{"formula": "low-density a-InGaZnO4 (ρ = 5.53 g/cm³)", "case": "In atom (neighbours O at 2.01, 2.02, 2.10 and 2.24 Å; nearest metal Zn at 3.09 Å; 2.17 Å from the defect) at an O vacancy (charge +2; the missing O was bonded to 2 In and 1 Ga; nearest metals In at 2.2 Å, Ga at 2.3 Å, In at 2.4 Å, In at 3.3 Å and Ga at 3.6 Å)", "xc": "r2SCAN meta-GGA", "remark": "such values missed their lab check, which had only other elements; a learned potential made the glass", "quadrupole coupling C_Q of ¹¹⁵In [MHz]": 400, "field-gradient asymmetry η": 0.70}